According to one-shot HSE06 on r2SCAN+rVV10 orbitals and geometries, a free-standing (101) film of 6 cation layers cut from polar orthorhombic (Pmn21) HfO2 (indexed on a 3.4 × 5.1 × 3.8 Å cell, with 1 × (F⁻ added on the positive face and O replaced by F on the negative face) per 26 Å² cell) (remark: not checked against measurements; it may have no barrier to the lower form; only metastable; the k-mesh can miss a band edge) has an ionisation energy (polarization's positive face) of 7.71 eV, an ionisation energy (polarization's negative face) of 7.69 eV, an electron affinity (polarization's positive face) of 2.79 eV, an electron affinity (polarization's negative face) of 2.76 eV and a calculated band gap (counting any surface states) of 4.92 eV.